DFT results

## NbP2S6 (space group P1), at 300 K
r2SCAN+rVV10 results
lattice thermal conductivity: 3.9 W/mK
isotope-pure lattice thermal conductivity (LTC): 3.9 W/mK
phonon thermal conductivity for a grain size of 100 nm: 2.5 W/mK
lattice thermal diffusivity (D_lat): 2.5 mm²/s
C_V per unit volume: 1.58 MJ/(m³ K)
mode-heat-capacity-weighted average anharmonic linewidth as a percentage of frequency: 1.5

## tetragonal LiLaTiO₄ (space group P4/nmm), evaluated at temperature T = 600 K
DFT-r2SCAN results
lattice contribution to the thermal conductivity parallel to a: 4.0 W/mK
κ_L along b: 4.0 W/mK
LTC along the c-axis: 2.7 W/mK

## monoclinic Ca₂GaGeN (space group P2₁/m), evaluated at temperature T = 300 K
DFT-r2SCAN results
lattice contribution to the thermal conductivity parallel to a: 4.0 W/mK
κ_L along b: 4.5 W/mK
LTC along the c-axis: 2.2 W/mK

## K2LiAlH6 (space group R-3m), at 300 K
DFT-r2SCAN results
lattice thermal conductivity: 4.9 W/mK
isotope-pure lattice thermal conductivity (LTC): 4.9 W/mK
phonon thermal conductivity for a grain size of 100 nm: 3.2 W/mK
lattice thermal diffusivity (D_lat): 2.7 mm²/s
C_V per unit volume: 1.80 MJ/(m³ K)
mode-heat-capacity-weighted average anharmonic linewidth as a percentage of frequency: 2.6

## tetragonal HfZrO₄ (space group I4₁md), evaluated at temperature T = 600 K
DFT-r2SCAN results
lattice thermal conductivity: 7.1 W/mK
isotope-pure lattice thermal conductivity (LTC): 7.2 W/mK
phonon thermal conductivity for a grain size of 100 nm: 5.3 W/mK
lattice thermal diffusivity (D_lat): 2.4 mm²/s
C_V per unit volume: 3.03 MJ/(m³ K)
mode-heat-capacity-weighted average anharmonic linewidth as a percentage of frequency: 4.1

## tetragonal TaON (space group I4₁md), evaluated at temperature T = 300 K
DFT-r2SCAN results
lattice contribution to the thermal conductivity parallel to a: 16 W/mK
κ_L along b: 16 W/mK
LTC along the c-axis: 6.7 W/mK

## orthorhombic Sr₂MnAs₂ (space group Ibam), evaluated at temperature T = 600 K
r2SCAN+rVV10 results
lattice thermal conductivity: 1.4 W/mK
isotope-pure lattice thermal conductivity (LTC): 1.4 W/mK
phonon thermal conductivity for a grain size of 100 nm: 1.2 W/mK
lattice thermal diffusivity (D_lat): 0.94 mm²/s
C_V per unit volume: 1.52 MJ/(m³ K)
mode-heat-capacity-weighted average anharmonic linewidth as a percentage of frequency: 3.4

## rhombohedral ZnScGaO₄ (space group R3m), evaluated at temperature T = 300 K
DFT-r2SCAN results
lattice thermal conductivity: 14 W/mK
isotope-pure lattice thermal conductivity (LTC): 15 W/mK
phonon thermal conductivity for a grain size of 100 nm: 8.0 W/mK
lattice thermal diffusivity (D_lat): 5.1 mm²/s
C_V per unit volume: 2.82 MJ/(m³ K)
mode-heat-capacity-weighted average anharmonic linewidth as a percentage of frequency: 2.0

## spinel CaY₂S₄, evaluated at temperature T = 600 K
r2SCAN+rVV10 results
lattice thermal conductivity: 2.6 W/mK
isotope-pure lattice thermal conductivity (LTC): 2.6 W/mK
phonon thermal conductivity for a grain size of 100 nm: 1.9 W/mK
lattice thermal diffusivity (D_lat): 1.7 mm²/s
C_V per unit volume: 1.51 MJ/(m³ K)
mode-heat-capacity-weighted average anharmonic linewidth as a percentage of frequency: 3.0

## rhombohedral MgNi₄O₈ (space group R-3m), evaluated at temperature T = 600 K
r2SCAN+U results
lattice thermal conductivity: 14 W/mK
isotope-pure lattice thermal conductivity (LTC): 15 W/mK
phonon thermal conductivity for a grain size of 100 nm: 10 W/mK
lattice thermal diffusivity (D_lat): 4.0 mm²/s
C_V per unit volume: 3.60 MJ/(m³ K)
mode-heat-capacity-weighted average anharmonic linewidth as a percentage of frequency: 1.5

## monoclinic La₂Cl₅ (space group P2₁/m), evaluated at temperature T = 300 K
r2SCAN+rVV10 results
lattice contribution to the thermal conductivity parallel to a: 1.8 W/mK
κ_L along b: 3.7 W/mK
LTC along the c-axis: 2.2 W/mK

## orthorhombic KNaSe (space group Pnma), evaluated at temperature T = 300 K
r2SCAN+rVV10 results
lattice contribution to the thermal conductivity parallel to a: 1.6 W/mK
κ_L along b: 2.1 W/mK
LTC along the c-axis: 1.7 W/mK

## TbBi2O4Br (space group P4/mmm), at 300 K
DFT-r2SCAN results
lattice thermal conductivity: 7.1 W/mK
isotope-pure lattice thermal conductivity (LTC): 7.1 W/mK
phonon thermal conductivity for a grain size of 100 nm: 4.9 W/mK
lattice thermal diffusivity (D_lat): 3.5 mm²/s
C_V per unit volume: 2.03 MJ/(m³ K)
mode-heat-capacity-weighted average anharmonic linewidth as a percentage of frequency: 2.7

## monoclinic HfF₄, evaluated at temperature T = 300 K
DFT-r2SCAN results
lattice contribution to the thermal conductivity parallel to a: 2.8 W/mK
κ_L along b: 2.7 W/mK
LTC along the c-axis: 3.2 W/mK

## monoclinic OsPS (space group P2₁/c), evaluated at temperature T = 600 K
DFT-r2SCAN results
lattice thermal conductivity: 19 W/mK
isotope-pure lattice thermal conductivity (LTC): 19 W/mK
phonon thermal conductivity for a grain size of 100 nm: 11 W/mK
lattice thermal diffusivity (D_lat): 7.3 mm²/s
C_V per unit volume: 2.59 MJ/(m³ K)
mode-heat-capacity-weighted average anharmonic linewidth as a percentage of frequency: 0.67

## rhombohedral Cu₃TaTeS₃ (space group R3m), evaluated at temperature T = 300 K
DFT-r2SCAN results
lattice thermal conductivity: 4.3 W/mK
isotope-pure lattice thermal conductivity (LTC): 4.4 W/mK
phonon thermal conductivity for a grain size of 100 nm: 2.5 W/mK
lattice thermal diffusivity (D_lat): 2.5 mm²/s
C_V per unit volume: 1.73 MJ/(m³ K)
mode-heat-capacity-weighted average anharmonic linewidth as a percentage of frequency: 2.1

## Sr3SiP4 (space group Pnma), at 600 K
DFT-r2SCAN results
lattice thermal conductivity: 1.0 W/mK
isotope-pure lattice thermal conductivity (LTC): 1.0 W/mK
phonon thermal conductivity for a grain size of 100 nm: 0.85 W/mK
lattice thermal diffusivity (D_lat): 0.61 mm²/s
C_V per unit volume: 1.64 MJ/(m³ K)
mode-heat-capacity-weighted average anharmonic linewidth as a percentage of frequency: 4.2

## orthorhombic MgCd₃Te₄ (space group Amm2), evaluated at temperature T = 300 K
r2SCAN+rVV10 results
lattice thermal conductivity: 4.0 W/mK
isotope-pure lattice thermal conductivity (LTC): 4.0 W/mK
phonon thermal conductivity for a grain size of 100 nm: 2.0 W/mK
lattice thermal diffusivity (D_lat): 3.4 mm²/s
C_V per unit volume: 1.17 MJ/(m³ K)
mode-heat-capacity-weighted average anharmonic linewidth as a percentage of frequency: 1.9

## Li3BS3 (space group Pnma), at 600 K
DFT-r2SCAN results
lattice contribution to the thermal conductivity parallel to a: 1.6 W/mK
κ_L along b: 1.4 W/mK
LTC along the c-axis: 1.5 W/mK

## tetragonal La₂MgO₂Se₂ (space group P-4m2), evaluated at temperature T = 300 K
DFT-r2SCAN results
lattice thermal conductivity: 7.0 W/mK
isotope-pure lattice thermal conductivity (LTC): 7.2 W/mK
phonon thermal conductivity for a grain size of 100 nm: 5.0 W/mK
lattice thermal diffusivity (D_lat): 4.1 mm²/s
C_V per unit volume: 1.70 MJ/(m³ K)
mode-heat-capacity-weighted average anharmonic linewidth as a percentage of frequency: 1.4

## SrGeS2 (space group Pmc21), at 600 K
DFT-r2SCAN results
lattice thermal conductivity: 1.2 W/mK
isotope-pure lattice thermal conductivity (LTC): 1.2 W/mK
phonon thermal conductivity for a grain size of 100 nm: 1.1 W/mK
lattice thermal diffusivity (D_lat): 0.70 mm²/s
C_V per unit volume: 1.73 MJ/(m³ K)
mode-heat-capacity-weighted average anharmonic linewidth as a percentage of frequency: 7.9

## monoclinic Ca₂InRuO₆ (space group P2₁/c), evaluated at temperature T = 600 K
DFT-r2SCAN results
lattice contribution to the thermal conductivity parallel to a: 2.6 W/mK
κ_L along b: 2.6 W/mK
LTC along the c-axis: 2.6 W/mK

## tetragonal HoVO₄ (space group I4₁/a), evaluated at temperature T = 300 K
DFT-r2SCAN results
lattice thermal conductivity: 6.7 W/mK
isotope-pure lattice thermal conductivity (LTC): 6.7 W/mK
phonon thermal conductivity for a grain size of 100 nm: 4.5 W/mK
lattice thermal diffusivity (D_lat): 2.5 mm²/s
C_V per unit volume: 2.64 MJ/(m³ K)
mode-heat-capacity-weighted average anharmonic linewidth as a percentage of frequency: 1.7

## triclinic AsO₂ (space group P-1), evaluated at temperature T = 600 K
r2SCAN+rVV10 results
lattice contribution to the thermal conductivity parallel to a: 3.3 W/mK
κ_L along b: 1.5 W/mK
LTC along the c-axis: 4.2 W/mK